Simulation summary

Sn2GeSiO8 (Cmm2), +3% biaxial strain in the (010) plane by PBE → theoretical band gap 0.58 eV